DFT results

(310)-oriented tetragonal Y5SnTe4 surface (space group I4/m, No. 87) by r2SCAN → surface energy γ 0.48 J/m2
(012)-oriented orthorhombic Au2ZnAl2 surface (space group Pmmn, No. 59) by r2SCAN → surface energy γ 1.01 J/m2
(211)-oriented orthorhombic Nb6Si5 surface (space group Ibam, No. 72) by r2SCAN → surface energy γ 2.27 J/m2
(10-3)-oriented monoclinic AsTeSe3 surface (space group P21/m, No. 11) by r2SCAN+rVV10 (remark: perhaps lowered by a distortion) → surface energy γ 0.19 J/m2
(11-20)-oriented rhombohedral In3VO6 surface (space group R-3, No. 148) by r2SCAN → surface energy γ 0.99 J/m2
(111)-oriented orthorhombic Sc2SbS surface (space group Pnma, No. 62) by r2SCAN+rVV10 → surface energy γ 1.11 J/m2
LaMg2Ni9 (space group R-3m), (01-18) surface by r2SCAN → surface energy γ 1.79 J/m2
B4C (space group Cm), (010) surface by r2SCAN → surface energy γ 3.80 J/m2
(110)-oriented cubic Sc4PdZn3 surface (space group Im-3m, No. 229) by r2SCAN → surface energy γ 1.41 J/m2
(110)-oriented tetragonal LaAg8Al4 surface (space group I4/mmm, No. 139) by r2SCAN → surface energy γ 1.15 J/m2
SrZnAsF (space group P4/nmm), (102) surface by r2SCAN → surface energy γ 0.55 J/m2
(22-3)-oriented monoclinic BeGeAsP surface (space group Cc, No. 9) by r2SCAN+rVV10 → surface energy γ 1.21 J/m2